First-principles data

## Cu2BeSiS4(102) surface (No. 121), Cu2BeSiS4-terminated, with Cu2BeSiS4 beneath, from the bulk band edges
HSE06 results
CBM depth below vacuum: 3.4 eV